Compound, Symmetry, measured, Method, Result
tetragonal Rb2Li4O3 (rubidium lithium oxide), I4/mmm, -, r2SCAN+rVV10, volumetric mass density 3.60 g/cc; decomposition energy (negative if stable) 34 meV atom⁻¹; atomisation energy per atom 3.53 eV/atom
Pb5Zn2F14, Cmce, -, r²SCAN, volumetric mass density 8.00 g/cc; decomposition energy (negative if stable) 9 meV atom⁻¹; atomisation energy per atom 3.96 eV/atom
monoclinic Mo3As4 (molybdenum arsenide), C2/m, -, r²SCAN, volumetric mass density 7.97 g/cc; decomposition energy (negative if stable) 76 meV atom⁻¹; atomisation energy per atom 4.28 eV/atom; electronic density of states at the Fermi level N(EF) 0.42 per eV per atom
rhombohedral ZnSnF6 (zinc tin fluoride), R-3, -, r2SCAN+rVV10, volumetric mass density 4.89 g/cc; decomposition energy (negative if stable) -73 meV atom⁻¹; atomisation energy per atom 4.03 eV/atom
xenotime YPO4, I41/amd, "density 4.307 g/cm³ (xenotime (zircon type), 299 K, X-ray density, X-ray diffraction)", r²SCAN, volumetric mass density 4.25 g/cc; decomposition energy (negative if stable) -193 meV atom⁻¹; atomisation energy per atom 6.45 eV/atom
triclinic Li3AlSe3 (lithium aluminum selenide), P1, -, r2SCAN+rVV10, volumetric mass density 3.26 g/cc; decomposition energy (negative if stable) 31 meV atom⁻¹; atomisation energy per atom 3.68 eV/atom
Sr3Ga2O5I2, I4/mmm, -, r2SCAN+rVV10, volumetric mass density 5.60 g/cc; decomposition energy (negative if stable) 33 meV atom⁻¹; atomisation energy per atom 4.87 eV/atom
rhombohedral LiHf(CN2)N, R-3m, -, r²SCAN, volumetric mass density 5.73 g/cc; decomposition energy (negative if stable) 2 meV atom⁻¹; atomisation energy per atom 6.06 eV/atom